Simulation summary

We ran PET-OMAD-S (machine-learned potential) on Ba2ScSbS6 (space group Fm-3m) and found that its formation energy is -1.33 eV/atom.

When SiGe (space group #194) is calculated with rVV10 (remark: doubtful: it includes the strain energy of another functional's geometry), the formation energy is 0.43 eV/atom.

We ran DFT-PBEsol on CdZn3Se4 (space group #38) and found that its formation energy is -0.62 eV/atom.

We ran PBE+D3(BJ) on BiSeS (space group #12) and found that its formation energy is -0.37 eV/atom.

When PtReS2Se2 (space group #156) is calculated with MACE-MPA-0 (machine-learned potential) (remark: doubtful: it includes the strain energy of another functional's geometry), the formation energy is -0.03 eV/atom.

We ran DFT-PBE on CoMn (space group Pm-3m) and found that its formation energy is -0.04 eV/atom.

When Bi3SbSeTe5 (space group #8) is calculated with r2SCAN+rVV10 (remark: doubtful: it includes the strain energy of another functional's geometry), the formation energy is -0.25 eV/atom.

When Cd3Hg3Se2Te4 (space group #156) is calculated with PET-MAD-S 1.6 (machine-learned potential), the formation energy is -0.42 eV/atom.

We ran DFT-PBE on AlTaO4 (space group P-4m2) and found that its formation energy is -2.75 eV/atom.

We ran DFT-PBE on Rb2TaNbS6 (space group #225) and found that its formation energy is -0.97 eV/atom.

We ran DFT-r2SCAN on IrRh2NiAl4 (space group Pmm2) (remark: doubtful: it includes the strain energy of another functional's geometry) and found that its formation energy is -1.00 eV/atom.

We ran MACE-MPA-0 (machine-learned potential) on Mg4PbSiO8 (space group #216) and found that its formation energy is -2.44 eV/atom.

We ran DFT-PBE on Fe2SnGe (space group #187) (remark: doubtful: it includes the strain energy of another functional's geometry) and found that its formation energy is -0.01 eV/atom.

We ran PBE+D3(BJ) on InBNP (space group #156) and found that its formation energy is 0.38 eV/atom.

When Fe3Co (space group P4/mmm) is calculated with vdW-DF-C09, the formation energy is -0.02 eV/atom.

We ran PET-OMAD-S (machine-learned potential) on MgZn2S2Se (space group #156) and found that its formation energy is -0.92 eV/atom.

We ran TPSS on In3Al2As2Sb3 (space group #44) (remark: doubtful: it includes the strain energy of another functional's geometry) and found that its formation energy is -0.15 eV/atom.

We ran DFT-PBEsol on NaSbTe2 (space group R-3m) and found that its formation energy is -0.44 eV/atom.

When WTiSi2 (space group P-6m2) is calculated with PET-MAD-S 1.6 (machine-learned potential) (remark: doubtful: it relaxed to a cell whose proportions differ from the given one's by over 8%), the formation energy is -0.25 eV/atom.

We ran DFT (LDA) on TiSnS4 (space group #10) (remark: doubtful: it includes the strain energy of another functional's geometry) and found that its formation energy is -0.90 eV/atom.

When Sn4GeSTe4 (space group #160) is calculated with SevenNet-0 (machine-learned potential), the formation energy is -0.28 eV/atom.

We ran rSCAN on YAl3O6 (space group #6) (remark: doubtful: it includes the strain energy of another functional's geometry) and found that its formation energy is -3.35 eV/atom.

We ran SevenNet-l3i5 (machine-learned potential) on AlNbO2 (space group #166) and found that its formation energy is -1.87 eV/atom.

When GeBi2Sb2S7 (space group #156) is calculated with DFT-r2SCAN (remark: doubtful: it includes the strain energy of another functional's geometry), the formation energy is -0.30 eV/atom.